crystal, case, functional, remark, "Rh 3d5/2 BE (vs. EF, one-point calibration to experiment) [eV]", XPS chemical shift of Rh 3d5/2 from the substrate component [eV]
uncovered (111) face of rhodium, "surface Rh atom (bonded to 9 Rh, and to Ti of the adsorbate; level with the adsorbate-free surface's top heavy atom) beside intact adsorbed TiF4, areal coverage of 1.01 per square nanometer", PBEsol ΔSCF on r2SCAN+rVV10 geometries, "its lab check passed, but had no case like this", 306.93, -0.29